First-principles data

Task: estimate the r2SCAN result for Th4SbTe3 (Im-3m, cubic).
Answer: energy of formation -1.2 eV/atom

Task: estimate the r²SCAN+rVV10 result for coccinite (HgI2).
Answer: energy of formation -0.3 eV/atom
Measurements on it find a formation enthalpy of -105.4 kJ/mol (tetragonal, 298 K).

Q: What does HSE06 give for CsRbHfF6 (F-43m, cubic)?
A: The calculated least direct gap is 9.36 eV.

Q: What does G₀W₀@r²SCAN give for SeO2 (Ama2, orthorhombic) (start: r²SCAN)?
A: The least direct gap by G0W0 from r2SCAN is 5.95 eV and the excess of the least direct gap over the band gap by G0W0 from r2SCAN is 0.33 eV.